First-principles data

Formula & Space group & Case & Functional & d(Al–N) of the most stretched bond at tensile strain ε = 10% [Å] & d(Al–N) of the most stretched bond at tensile strain ε = 11.2% [Å] & d(Al–N) of the most stretched bond at tensile strain ε = 11.9% [Å] \\
\hline
aluminum nitride & P6$_{3}$mc & ordered alloy formed by replacing 1 out of every 8 N atoms with As, hexagonal wurtzite, P3m1-symmetric Al$_{8}$N$_{7}$As cell with no net charge, stretched along [0001], free of lateral and shear stress & DFT-r2SCAN & 2.225 & 2.364 & 2.472 \\